Task: estimate the r2SCAN and r2SCAN+rVV10 result for In2SiTe [No. 122].
Answer: ε∞ 11.8, ionic contribution to the dielectric constant 3.17, refractive index 3.44, optical anisotropy Δn 0.010, below-bandgap Fresnel reflectance 0.302 and optical polarizability 23.5 Å³ per formula unit

Q: What does r2SCAN + spin-orbit coupling give for hole carriers in MgCd2Se2S [No. 36]?
A: The Seebeck coefficient at 900 K and a carrier concentration of 1e+18 cm⁻³ is 723 uV/K, the Seebeck coefficient at 900 K and a carrier concentration of 1e+19 cm⁻³ is 525 uV/K, the Seebeck coefficient at 900 K and a carrier concentration of 1e+20 cm⁻³ is 330 uV/K and the Seebeck coefficient at 900 K and a carrier concentration of 1e+21 cm⁻³ is 156 uV/K.

Q: What does r²SCAN give for SiTe [Cmc21] (remark: signs depend on the cell's orientation)?
A: The second-order NLO tensor element d33 is -555 pm/V, the second-order NLO tensor element d32 is -93.4 pm/V and the second-order NLO tensor element d31 is -50.6 pm/V.

Q: What does r²SCAN give for Sr2MgRhO6 [No. 87] (absolute temperature 300 K)?
A: The cubic force at classical thermal amplitudes (% of harmonic) is 16, the four-phonon share of heat-carrying phonon scattering in per cent is 18 and the tunnelling contribution as a percentage of thermal conductivity is 16.

Q: What does HSE06 + spin-orbit coupling give for AuInTe2 [I-42m]?
A: The undoped a-axis Seebeck coefficient at 900 K is -400 uV/K and the undoped thermopower at 900 K with ∇T along c is -595 uV/K.

Q: What does r²SCAN give for CuCo4GaS8 [No. 216]?
A: The ε∞ is 14.0, the ionic contribution to the dielectric constant is 0.62, the refractive index is 3.74, the optical anisotropy Δn is 0.000, the below-bandgap Fresnel reflectance is 0.335 and the optical polarizability is 42.0 Å³ per formula unit.

Q: What does r²SCAN give for ScRuGe [No. 189]?
A: The rms Fermi velocity √⟨v_F²⟩ is 0.41 ×10⁶ m/s, the logarithmic average phonon frequency ω_log is 15 meV, the Allen–Dynes root-mean-square phonon frequency ω2 is 19 meV, the λ⟨(ħω)²⟩ is 130 meV², the phonon energy at which the cumulative electron-phonon coupling λ(ω) reaches half its total is 14 meV and the phonon cutoff energy is 40 meV.

Q: What does HSE06 give for LiClO4 [No. 62]?
A: The ε∞ is 2.27, the refractive index is 1.51, the optical anisotropy Δn is 0.004, the below-bandgap Fresnel reflectance is 0.041 and the optical polarizability is 5.03 Å³ per formula unit.

Task: estimate the r²SCAN result for Na4SiO4 [No. 2] (absolute temperature 600 K).
Answer: lattice thermal conductivity (kL) 1.8 W m-1 K-1, κL (isotopically pure) 1.8 W m-1 K-1, lattice thermal conductivity at a crystallite size of 100 nm 1.7 W m-1 K-1, thermal diffusivity α (lattice only) 0.59 mm²/s, constant-volume volumetric heat capacity ρc_v 3.03 MJ/(m³ K) and anharmonic phonon line width in % of frequency (heat-capacity-weighted average) 7.2

Q: What does HSE06 + spin-orbit coupling give for electrons in Ba2LaTaO6 [R-3]?
A: The Seebeck coefficient at 900 K and a carrier concentration of 1e+18 cm⁻³ is -766 uV/K, the Seebeck coefficient at 900 K and a carrier concentration of 1e+19 cm⁻³ is -568 uV/K, the Seebeck coefficient at 900 K and a carrier concentration of 1e+20 cm⁻³ is -370 uV/K and the Seebeck coefficient at 900 K and a carrier concentration of 1e+21 cm⁻³ is -177 uV/K.

Task: estimate the r²SCAN result for Cd2SnSiP4 [No. 82].
Answer: rms thermal displacement of Cd atoms parallel to c at 298 K 0.117 Å, rms displacement of Cd perpendicular to c at 298 K 0.112 Å, rms thermal displacement of Sn atoms parallel to c at 298 K 0.088 Å, rms displacement of Sn perpendicular to c at 298 K 0.091 Å, rms thermal displacement of Si atoms parallel to c at 298 K 0.084 Å and rms displacement of Si perpendicular to c at 298 K 0.086 Å

Q: What does HSE06 + spin-orbit coupling give for Hg2CdTe3 [No. 9]?
A: The intrinsic carrier concentration ni at T = 300 K is 3e+16 per cm³, the intrinsic carrier concentration ni at T = 600 K is 5.4e+17 per cm³ and the intrinsic carrier concentration ni at T = 900 K is 2e+18 per cm³.